PBEsol on HSE06 geometries run on HfO₂ (space group Pca2₁, #29), C on the O site neighboring Ta on the Hf site (C_O–Ta_Hf), charge 0, spin 1/2, on the O site with 3 Hf at a mean 2.10 Å, about C1 symmetry, nucleus: Ta with 1 C at 1.96 Å and 6 O at 2.04 to 2.25 Å, part of the defect, 1.96 Å from the atom with the most spin (remark: transition-metal guests' couplings missed their lab check; this charge is never the stable one; the electron may be partly the host's own; the orbital term is left out, and may be large; the isotropic part lacks core polarization) finished: axial ¹⁸¹Ta hyperfine coupling b (A∥ = a + 2b) = -13.6 MHz
PBEsol on HSE06 geometries run on HfZrO₄ (space group Pc, #7), Ta on the Hf site (Ta_Hf), polar orthorhombic phase, Hf and Zr in alternate (001) planes, charge 0, spin 1/2, about C1 symmetry, nucleus: Ta with 7 O at 2.03 to 2.27 Å, part of the defect and with the most spin (remark: transition-metal guests' couplings missed their lab check; the orbital term is left out, and may be large; the isotropic part lacks core polarization) finished: axial ¹⁸¹Ta hyperfine coupling b (A∥ = a + 2b) = -63.3 MHz